At the PET-OMat-S (machine-learned potential) level, tetragonal VWFe4Al2 [P4/mmm] ((1+1) SL) shows a B0 of 221 GPa.
At the MACE-MPA-0 (machine-learned potential) level, monoclinic ScGaAl2O6 [Cm] ((1+1) SL) shows a B0 of 163 GPa.
At the LAK level, orthorhombic SiGe [Pmma] ((4+4) SL) shows a volume per atom of 22 Å³/atom.
According to PBE, hexagonal Ta2CN [P-6m2] ((2+2) SL) has an electronic density of states near the Fermi level (within about 0.4 eV) of 0.499 states/eV per atom.